- In2TeS, atomically thin sheet: DFT (PBE) energy of mixing from InTe and InS as such sheets 16.68 meV/atom